Calculated properties

Q: What does MACE-MPA-0 (machine-learned potential) give for Hf4InC3 (P63/mmc)?
A: The lowest optical phonon frequency at Γ (imaginary shown as negative) is 30.46 cm^-1.